First-principles data

Crystal & Symmetry & Method & Atomic volume [Å3/atom] \\
\hline
Ga$_{32}$O$_{47}$S & C2, monoclinic & B3LYP & 10 \\